Calculated properties

Q: What does r2SCAN+rVV10 give for a single Zr adatom at a close-packed step of Ag(100) (remark: this method missed its lab check on metal adatoms; the adatom is metastable, as it's lower once it enters or rearranges the surface; functionals disagree on its spin)?
A: The adsorption energy of the adatom attached to the step from the lower terrace, free-atom reference (negative = bound) is -3.917 eV.

Q: What does DD-PBE0 on r2SCAN geometries give for an extra Rh atom in amorphous SiO2 of low density (mean over cells' lowest sites) (remark: not checked against measurements; the glass is a bond-switching model)?
A: The (1+/2+) thermodynamic transition level above the valence band edge is 3.18 eV, the (0/1+) thermodynamic transition level above the valence band edge is 7.07 eV and the (1-/0) thermodynamic transition level above the valence band edge is 8.25 eV.

Task: estimate the HSE result for Al on Zr's site next to Ti on Hf's site in HfZrO4 (Pc) (polar orthorhombic phase, Hf and Zr in alternate (001) planes, charge 0, spin 1/2, about C1 symmetry, nucleus: O with 1 Ti at 1.96 Å and 2 Zr at 2.03 to 2.28 Å, 2.7 Å from the atom with the most spin) (remark: a lower, rearranged state exists).
Answer: p contribution to the site's PAW-sphere spin magnetisation 0.037 electrons

Task: estimate the HSE06 ΔSCF on r2SCAN geometries result for the O atom (of those within 4 Å) whose 1s level changes most at an O vacancy (charge +2) in amorphous In-Ga-Zn oxide (In:Ga:Zn = 2:1:2) (remark: not checked against measurements; a learned potential made the glass; without the cell's charged background, about 0.2 eV higher per unit of positive charge; some sites include a lasting rearrangement of the glass).
Answer: mean O 1s binding-energy shift of the 3 sites coordinated by 3 In and 1 Zn, referenced to the mean for O in the defect-free film 0.58 eV and site-averaged O 1s CLS in 1 In + 1 Ga + 1 Zn coordination (4 sites, site BE minus mean O BE in the defect-free film) 0.86 eV

Task: estimate the r2SCAN with HSE06 band edges result for palladium on the lithium site in ferroelectric lithium metatantalate (optimal growth conditions for doping, Pd at 0 eV and Li at -3.27 eV on a chemical-potential scale where the pure elements are 0) (remark: not checked against measurements).
Answer: formation energy at the VBM for charge state +3 -6.33 eV, formation energy at the VBM for charge state +2 -3.90 eV, formation energy at the VBM for charge state +1 -1.43 eV, formation energy at the VBM for charge state 0 2.12 eV, formation energy at the VBM for charge state -1 5.77 eV and energy of defect formation with the Fermi level at the gap centre 1.29 eV

Q: What does optB88-vdW//rev-vdW-DF2 give for Mo((CH3)3CN)2(N(CH3)2)2 adsorbed on Mo(110) precovered with 9.1 CO per nm² (periodic surface cell of 1.75 square nanometres) (remark: the same calculation in rev-vdW-DF2 missed its lab check on clean surfaces; it binds differently on the clean surface)?
A: The adsorption energy relative to that on the clean surface (positive = destabilized) is 3.26 eV.

Task: estimate the RPBE//r2SCAN+rVV10 result for the reaction Ga(C2H5)2* → GaC2H5* + H* + C2H4(g) (β-hydride elimination; the group's β H atom goes to a surface Si atom that is three or more bonds from its site) at the two atoms of one dimer (Si-Ga(C2H5)2 and Si-H) on otherwise unpassivated Si(001)-(2×1) (2.36 nm² simulation cell) (remark: not checked against measurements; the surface rearranged as it relaxed).
Answer: activation barrier, largest rise from a minimum to a saddle 0.42 eV

Q: What does r2SCAN+rVV10 give for initially adsorbate-free monoclinic HfO₂(1̄11) after uptake of 5.3 HF per nm² (in-plane supercell area: 1.31 nm2) (remark: a rebuilt layer, which a real surface needn't reach)?
A: The vacuum level offset between the modified and unmodified surfaces (modified minus unmodified), referenced to the bulk-like region of the slab is 0.06 eV.

Q: What does HSE06 on r2SCAN+rVV10 geometries give for Mg-Zr co-doped wurtzite Al₀.₇₅Sc₀.₂₅N with 2.08% Mg and 2.08% Zr on the cation sites (stress-free, one Al₃₄Sc₁₂ZrMgN₄₈ SQS, homogeneous ferroelectric reversal along the path through the layered-hexagonal nonpolar reference)?
A: The calculated band gap (at the transition state) is 3.13 eV.

Q: What does r2SCAN-D4/SMD//B3LYP-D4 give for the aqueous cleavage of the Ge-Si bond of Ge(OH)F2-SiH3 (a cluster model of SiGe) by HF2⁻ (3 further explicit waters, etchant at 1 mol/L, associative path) (remark: this method missed its lab check; ωB97M-V's barriers for Ge and SiGe are far above those from measured etch rates)?
A: The Gibbs energy of activation at 25 °C taken as the largest increase from the reactants or any preceding minimum on or off the reaction path is 129.8 kJ mol⁻¹ and the base-10 logarithm of the per-bond Eyring rate in s⁻¹ at 25 °C and an etchant concentration of 1 mol L⁻¹ is -10.0.

Task: estimate the GGA-PBEsol result for P at the Mo(110)/TaN(0001) coincidence interface with N-terminated WC-type TaN (1 solute per 1.05 nm², 15:14 surface unit cell match, twist angle 0.4°, TaN strain 1.4% and -0.7%) (remark: the same calculation in r2SCAN missed its lab check; an idealized interface, with no sites tried inside the TaN; the fracture surfaces are metastable).
Answer: Rice-Wang ΔW_sep per solute, solute retained on the cleaved TaN surface (< 0 embrittling) -0.91 eV

Task: estimate the HSE result for zinc on the indium site paired with nitrogen on the oxygen site in c-diindium trioxide (charge +2, spin 1, on the In site with 6 O at a mean 2.19 Å, about C1 symmetry, nucleus: N with 1 O at 1.26 Å and 1 Zn at 2.21 Å, part of the defect and with the most spin).
Answer: isotropic hyperfine parameter A_iso of ¹⁴N 19.2 MHz, ¹⁴N anisotropic hyperfine constant b (A∥ = a + 2b) -17.2 MHz, ¹⁴N nuclear quadrupole coupling constant 1.88 MHz, nuclear quadrupole coupling asymmetry η 0.12, Voronoi atomic spin population ρ 1.219 electrons and integrated s spin density inside the atomic PAW sphere 0.028 electrons

Task: estimate the r²SCAN result for an O atom (bonded to 4 In; 3.11 Å from the defect) at interstitial H (charge -1; as H on metal; nearest metals In at 1.8 Å, In at 2.6 Å, In at 2.9 Å, In at 3.0 Å and In at 3.1 Å) in In-Ga-Zn oxide (amorphous, 10:1:1 metal atomic ratio) (remark: not checked against measurements; a learned potential made the glass; the structure isn't a minimum in HSE06; usually not the lowest form at this charge; without the cell's charged background, about 0.2 eV higher per unit of positive charge; with the core hole its sign may differ).
Answer: initial-state oxygen 1s core-electron binding energy minus its mean value in the film without defects 0.08 eV and ΔE_B(O 1s, initial state) with respect to the same site in the defect-free cell 0.14 eV

Q: What does LAK on r2SCAN geometries give for an H atom (neighbours Zn at 1.59 Å (which has 3 O), Zn at 1.88 Å (4 O); nearest O at 2.56 and 2.62 Å) at an O vacancy holding one H (charge 0; as H on metal; the missing O was bonded to 4 Zn; nearest metals Zn at 1.9 Å, Zn at 1.9 Å, Zn at 2.2 Å, Zn at 2.7 Å and Zn at 2.9 Å) in amorphous Ga-Zn oxide (Ga:Zn = 1:5) (remark: not checked against measurements; a learned potential made the glass; it may ionize in a larger cell; this form is never the stable one in HSE06)?
A: The one-third of the trace of the ¹H hyperfine tensor is 58.7 MHz, the ¹H A-tensor principal value (smallest by absolute value) is 54.9 MHz, the middle eigenvalue of the ¹H hyperfine matrix (ordered by magnitude) is 55.4 MHz and the principal ¹H hyperfine coupling constant of greatest magnitude is 65.6 MHz.

Q: What does transition-state theory with Eckart tunneling on ωB97M-V//ωB97X-D3(BJ) give for the gas-phase proton-transfer reaction GeH₂F₂ + HF → GeHF₃ + H₂ (remark: this method missed its lab check on rates)?
A: The decadic logarithm of the reaction rate constant in cm³ per molecule per second at 100 °C in the high-pressure limit is -31.4, the decadic logarithm of the reaction rate constant in cm³ per molecule per second at 200 °C in the high-pressure limit is -27.5, the decadic logarithm of the reaction rate constant in cm³ per molecule per second at 300 °C in the high-pressure limit is -24.8 and the decadic logarithm of the reaction rate constant in cm³ per molecule per second at 400 °C in the high-pressure limit is -23.0.

Task: estimate the r²SCAN result for a Zn atom (bonded to 4 O; 3.38 Å from the defect) at an O vacancy holding two H (charge +2; as one H on metal and a hydroxyl; the missing O was bonded to 4 Zn; nearest metals Zn at 1.8 Å, Zn at 1.9 Å, Zn at 2.1 Å, Zn at 2.4 Å and Zn at 3.4 Å) in amorphous oxide of Ga and Zn in the atomic ratio 1:2 (remark: such values missed their lab check; a learned potential made the glass; the sign means little, as η is near 1).
Answer: ⁶⁷Zn quadrupolar coupling constant C_Q 15.5 MHz and asymmetry parameter of the nuclear quadrupole interaction 0.96

Q: What does RPBE on r2SCAN geometries give for gallium impurity atoms dissolved in Ru₂Al₃ (I4/mmm) (element-rich limits at μ_i = μ_i(pure element) or where a vacancy formation energy reaches zero, other compounds neglected) (remark: the same calculation in r2SCAN missed its lab check; this route is in doubt)?
A: The equilibrium activation energy Q for diffusion via Ru vacancies in the Ru-rich limit, measured from its lowest-energy site is 7.27 eV, the equilibrium E_a for Al-vacancy-assisted diffusion from the ground-state site, Ru-rich is 2.53 eV, the equilibrium E_a for Ru-vacancy-assisted diffusion from the ground-state site, Al-rich is 3.32 eV and the equilibrium activation energy Q for diffusion via Al vacancies in the Al-rich limit, measured from its lowest-energy site is 4.18 eV.

Q: What does r2SCAN+rVV10 give for the band of the symmetric C-H stretch of CH3 bonded to Si (3 modes per cell) at the reacting site before the step O-SiMe3* + GaMe3 → O-GaMe2* + SiMe4 (earlier: SiMe3(NMe2) binds at O-H and loses NMe2 as HNMe2) on α-cristobalite SiO₂(101) slab bearing 4.9 single silanols (≡Si-OH) per square nanometer of surface (slab model with a cell area of 1.6 nm²) (remark: such values missed their lab check in r2SCAN+rVV10)?
A: The intensity-weighted band centre (harmonic) is 3008 cm^-1, the anharmonic wavenumber estimated from a Morse potential is 2882 cm^-1 and the harmonic freq. (deuterated, H → D) is 2162 cm^-1.

Task: estimate the r2SCAN+rVV10 result for the ligand transfer F* + SiCl2(CH3)2 → Cl* + SiFCl(CH3)2, which hands Cl to a top Ga atom (originally bonded to 5 F) on amorphous GaF3 (1.39 nm² cell) (remark: this method missed its lab check on barriers; a more strongly bound state lies off this path; one site of one small amorphous model).
Answer: maximum energy climb along the path through desorption, from any state to a later one 0.41 eV

Task: estimate the optB88-vdW//rev-vdW-DF2 result for Rh(acac)(cod) adsorbed on Rh(100) (acac: acetylacetonate, cod: 1,5-cyclooctadiene) (remark: the same calculation in rev-vdW-DF2 missed its lab check on binding energies; some starts fell apart, so it may be short-lived).
Answer: Gibbs adsorption energy within the harmonic approximation at 200 °C and 10 Pa -1.78 eV, Gibbs adsorption energy within the harmonic approximation at 300 °C and 10 Pa -1.45 eV and Gibbs adsorption energy within the harmonic approximation at 400 °C and 10 Pa -1.13 eV

Task: estimate the r2SCAN+rVV10//rev-vdW-DF2 result for Si2H6 adsorbed on Si-terminated IrSi(011) (axes b < a < c) precovered with 2.5 CH2CHCH2 per nm² (periodic surface cell of 1.57 square nanometres) (remark: the same calculation in rev-vdW-DF2 missed its lab check on clean surfaces; it may split as it lands).
Answer: ΔE_ads (negative for stable adsorption) -0.37 eV

Q: What does r2SCAN+rVV10 on rescaled PBEsol geometries give for adsorbed Br* on the (0001) facet of elemental ruthenium (Ru) (P6₃/mmc) (B ledge (close-packed, triangular-microfacet riser) in an alternating A/B step train on the (011̄9) vicinal plane, not reconstructed, 10.5 Å mean terrace width, one Br for each 8.1 Å of ledge) (remark: this method missed its lab check)?
A: The terrace-to-step segregation energy (lowest-energy site on each, positive for enrichment at steps) is 0.20 eV, the step energy change Δβ per unit length (Br moved from terrace to step) is -25 meV/Å, the log10 enrichment factor of the preferred step site over the preferred terrace site from dilute-limit Boltzmann statistics at 25 °C is 3.4, the log10 enrichment factor of the preferred step site over the preferred terrace site from dilute-limit Boltzmann statistics at 200 °C is 2.2 and the log10 enrichment factor of the preferred step site over the preferred terrace site from dilute-limit Boltzmann statistics at 400 °C is 1.5.

Q: What does r2SCAN on r2SCAN+rVV10 geometries give for reacted hexafluoroacetylacetone (enol) (split into C5HF6O2 (with no bond to the surface) and H (on O)) on GaN(0001) with 0.75 ML OH and 0.25 ML H₂O together capping every top Ga atom (0.95 nm⁻² coverage) (remark: the slab has an unscreened polarization field; the surface is metastable, as it has a lower form; other products may be lower)?
A: The adsorption-induced vacuum level shift ΔE_vac (relative to the surface without adsorbate) is 0.54 eV.

Q: What does ωB97M-V/SMD//B3LYP-D4 with no outer waters give for the aqueous conversion of [Fe(C2H5O7P2)(H2O)4]⁻ (octahedral, quintet, ligand bound by 2 phosphoryl O, protonated at alcohol O and phosphoryl O) to [Fe(C2H5O7P2)(H2O)5]⁻ (octahedral, quintet, ligand bound by 1 phosphoryl O, protonated at alcohol O and phosphoryl O) (balanced by liquid water; ligand, in any protonation state: 1-hydroxyethane-1,1-diphosphonate) (remark: not checked against measurements)?
A: The standard Gibbs energy change (ΔG°, 25 °C) is 13.9 kJ mol⁻¹.

Task: estimate the TASK on r2SCAN geometries result for β-Ga₂O₃ (C2/m) with 8.33% Mn occupancy of the Ga sublattice (N_Mn = 3.2×10²¹ cm⁻³) (periodic supercell, dopant charge state q = 0, site next to 6 O, undoped r2SCAN cell parameters, site point group m, SOC not included) (remark: not checked against measurements; another form is close in energy, and other methods may prefer it).
Answer: percentage contribution of manganese to the conduction band minimum (CBM) 1.3 % and CBM spin splitting (minority − majority) 0.059 eV

Q: What does r2SCAN+rVV10 give for antipolar Pbca-Hf₀.₅Zr₀.₅O₂ with 12.5% of the host cations replaced by lanthanum and 3.12% of the oxygen sites left vacant to compensate (on a (001) polar-phase template at +2% epitaxial strain, in its own energetically favored orientation, one Hf₁₄Zr₁₄La₄O₆₂ quasirandom configuration) (remark: not checked against measurements)?
A: The shortest lattice parameter of the pseudocubic cell is 5.014 Å, the intermediate-length cell edge in the pseudocubic setting is 5.214 Å and the pseudocubic long-axis length is 5.393 Å.

Q: What does r2SCAN on r2SCAN+rVV10 geometries give for the reaction Ga-O + NH3 → Ga-NH2 + H-O of one molecule with one Ga-O bond in amorphous Ga2O3 (lowest found in a search over such bonds) (remark: the same calculation in r2SCAN+rVV10 missed its lab check on reaction energies; a learned potential made the glass; the search is unsure in glasses with a metal; the attacked bond doesn't fully break; includes a lasting rearrangement of the glass)?
A: The Δ_rE relative to the infinitely separated molecule and glass, negative if exoergic is -0.83 eV.

Task: estimate the r2SCAN-D4/SMD//B3LYP-D4 result for the aqueous cleavage of the Si-Si bond of Si(SiH3)(OH)2-SiH3 (a cluster model of silicon) by HF (4 further explicit waters, etchant at 1 mol/L, an alternative to the lowest path found, associative path) (remark: this method missed its lab check).
Answer: Gibbs free energy of activation ΔG‡ at 25 °C for the greatest climb from the reactants or any previously reached minimum 67.4 kJ mol⁻¹

Task: estimate the r²SCAN result for an H atom (of a hydroxyl; nearest O at 0.969 and 2.42 Å; its O has Zn at 1.91 Å (which has 4 O), Zn at 1.99 Å (3 O)) at interstitial H (charge -1; as a hydroxyl; nearest metals Zn at 2.5 Å, Zn at 2.6 Å, Zn at 3.0 Å, Ga at 3.0 Å and Zn at 3.2 Å) in amorphous oxide of Ga and Zn in the atomic ratio 1:1 (remark: such values missed their lab check, which had only other elements; a learned potential made the glass; metals trap two of the electrons).
Answer: ²H QCC (C_Q) 0.293 MHz and asymmetry parameter of the nuclear quadrupole interaction 0.04

Task: estimate the LAK on r2SCAN geometries result for ZnO (P63mc) with As on 1.39% of the Zn sites (5.9×10²⁰ cm⁻³) (periodic array of neutral dopants, at the undoped r2SCAN lattice, site symmetry m, no spin-orbit coupling) (remark: the same calculation in HSE06 missed its lab check; another form is close in energy, and other methods may prefer it).
Answer: calculated band-gap change ΔE_g for jellium electron doping of the pure host to the same carrier concentration -0.004 eV, increase in the optical gap ΔE_g,opt (undoped host, equal electron density in jellium) 0.920 eV, electron optical effective mass (undoped host, same electron concentration, jellium background) 0.398 mₑ and bare free-carrier plasmon energy of the impurity-free host with the same number of added electrons in jellium 1.43 eV

Task: estimate the PBEsol on r2SCAN geometries result for rhodium impurity atoms dissolved in elemental tantalum (Ta) (P4₂/mnm) (remark: the same calculation in r2SCAN missed its lab check).
Answer: activation energy for interstitial diffusion at equilibrium, referenced to the most stable site 4.45 eV

Task: estimate the RPBE result for TaN (WC-type), (112̄1) twin boundary, C on N site (solute coverage of one atom per 0.66 nm²) (remark: not checked against measurements).
Answer: ΔE_seg for the lowest-energy segregation site, bulk TaN substitutional reference (negative = attractive) -0.07 eV